a Ge monovacancy near the interface between SiO₂ and Ge(001) (7.7 Å from interface 1 into the Ge, bonded to 4 Ge atoms) was studied in HSE06 (remark: one site in one model; this method missed its lab check), where its Fermi-contact term A_iso for Ge-73, atom of highest spin density, q = -1 equals -130.7 MHz. Within HSE06, near-interfacial oxygen vacancy in the GeO₂/Ge(001) system (4.8 Å from interface 1 in a-GeO₂, coordinated by 2 Ge) (remark: one site in one model; this method missed its lab check) is found to have a Fermi-contact term A_iso for Ge-73, atom of highest spin density, q = +1 of -658.5 MHz.